Computed values

Within HSE, RuSeTe (P21/c) is found to have a calculated maximum gap around the Fermi energy of 1.291 eV and a calculated HOMO-LUMO energy gap ΔEHL of 1.291 eV.
Within GAM, Ir5Al6 (C2/m, monoclinic) is found to have a mean density of states in a window of roughly ±0.4 eV centred on EF of 0.263 states/eV per atom.
The (100) surface plane of B5N4P (I-4, tetragonal) (12.1 Å film) was studied in r2SCAN+D4, where its electron affinity equals 4.5 eV.
Neutral Sb_i in ordered In0.625Al0.375As0.75Sb0.25 (P1, triclinic) (32-atom cell, from the pure elements) was studied in r²SCAN (remark: doubtful: the cell, or its vacuum, may be too small for this result), where its defect formation energy equals 3.7 eV.
Within GGA-PBEsol, Mg4PbSe5 (Imm2, orthorhombic) is found to have a calculated maximum gap around the Fermi energy of 1.515 eV and a calculated HOMO-LUMO energy gap ΔEHL of 1.515 eV.
Within r²SCAN, the (110) surface plane of B19 MoPt (5.8 Å film) is found to have an electron work function of 4.6 eV.
ZrPd3Ge3Si (Pm) was studied in r2SCAN+SOC, where its mean density of states in a window of roughly ±0.4 eV centred on EF equals 0.453 states/eV per atom.
Within r²SCAN, the (100) surface plane of BaPtAuBi2 (P2_1/m, monoclinic) (10.0 Å film) is found to have an average nearest-neighbor distance of 2.897 Å, a film thickness t from the outermost nuclear positions of 8.235 Å and a minimum interatomic distance of 2.699 Å.
A (11-20) slab of Y2PtTe (about 12 Å thick (on the ordered crystal's own axes), with Ir for the outermost Pt) was studied in r²SCAN (remark: doubtful: the average over energy may be far from the value at the Fermi level itself, and can even change the other way), where its mean density of states in a window of roughly ±0.2 eV centred on EF equals 0.378 states/eV per atom.
Within HSE, a (010) slab of Al2Cu (about 8 Å thick ({110} on the underlying cubic axes), with Ni for the outermost Cu) is found to have a mean density of states in a window of roughly ±0.2 eV centred on EF of 0.287 states/eV per atom.
The (11-20) surface plane of RbLaSe2 (R-3m, rhombohedral) (17.6 Å film) was studied in r²SCAN, where its IP equals 4.4 eV.
Within HSE, Cl_Te (site 2 of 2) in Pd13Te3 (Fd-3m, cubic) (1 in 6) is found to have a mean density of states in a window of roughly ±0.4 eV centred on EF of 0.404 states/eV per atom.
Within r²SCAN, Se_P (site 1 of 4) in CrSi4P4 (P1, triclinic) (1 in 16) (remark: doubtful: the average over energy may be far from the value at the Fermi level itself, and can even change the other way) is found to have a spin polarisation near the Fermi level of -91.25 %.
Within HSE12, the (010) surface plane of Zr2Pt2Ga (C2/c, monoclinic) (8.4 Å film) is found to have an electron work function of 3.6 eV.
Ta6W5Mo (Immm, orthorhombic) was studied in EAM (force field), where its average volume per atom equals 17 Å³/atom.
As_Te (site 2 of 2) in ordered MoS0.5SeTe0.5 (Cm, monoclinic) (1 in 4) was studied in r2SCAN+D3(BJ), where its substitution energy E_sub equals 0.7 eV.
K_V in VPd3 (Pm-3m, cubic) (1 in 8) was studied in HSE, where its mean density of states in a window of roughly ±0.4 eV centred on EF equals 0.623 states/eV per atom, its spin polarisation near the Fermi level equals 39.32 %, its total spin magnetic moment of the cell equals 12.09 μ_B and its highest spin magnetic moment among all atomic sites equals 2.120 μ_B.
Within HSE06+BSE, a two-dimensional (2D) nanosheet of ordered MoS1.5Te0.5 (P2/m, monoclinic) (1 layer) is found to have an electron–hole binding energy of the lowest direct excitonic state of 0.515 eV and a lowest bright exciton energy of 1.571 eV.
Y4SiPTeSe (P2/m) was studied in GGA-PBEsol, where its average volume per atom equals 24 Å³/atom.
Within r2SCAN+SOC, the (10-10) surface plane of Sr2Pt3Zn6 (P-62m, hexagonal) (13.3 Å film) is found to have an electron work function of 3.3 eV.
Ta_Mn in Cu3Au-type MnPt3 (1 in 8) was studied in SevenNet-0 (machine-learned potential), where its substitution energy E_sub equals -1.7 eV.
A neutral Sb vacancy in In4PAsSb2 (I-42m) (32-atom cell, from the pure elements) was studied in HSE (remark: doubtful), where its defect formation energy equals 2.8 eV.
Within r2SCAN0, neutral N_i in Mg3HfTi2N6 (C2/m, monoclinic) (48-atom cell) is found to have a calculated maximum gap around the Fermi energy of 2.109 eV, a calculated HOMO-LUMO energy gap ΔEHL of 2.109 eV, a total spin magnetic moment of the cell of 1 μ_B and a highest spin magnetic moment among all atomic sites of 0.284 μ_B.
ordered Sr0.5Ca0.5Mg2Al2N4 (P1, triclinic) was studied in v2-sregTM, where its strong optical absorption onset E_onset at 10 μm⁻¹ equals 3.565 eV, its reflectance (589 nm) equals 17.12 %, its index of refraction n for 589 nm light equals 2.412, its extinction coefficient at 589 nm equals 0.000, its index of refraction n for 193 nm light equals 2.149 and its extinction coefficient at 193 nm equals 1.232.